DFT results

crystal & space group & case & method & result \\
\hline
4H-SiC & P63mc & As on Si's site, on the 2a site with 4 C neighbours at a mean 1.88 Å & hybrid DFT (HSE06) & d$_{min}$(As–C), q = +1 1.91 Å; As displacement from the ideal lattice site, charge state +1 0.01 Å \\
C & Fd$\bar{3}$m, #227 & substitutional As dopant & DFT (r2SCAN) & d$_{min}$(As–C), q = +1 1.76 Å; As displacement from the ideal lattice site, charge state +1 0.00 Å; d$_{min}$(As–C), q = 0 1.76 Å; As displacement from the ideal lattice site, charge state 0 0.00 Å \\
Si$_2$CN$_4$ & Aea2, #41 & interstitial As atom & DFT (r2SCAN) & d$_{min}$(As–C), q = -3 1.99 Å \\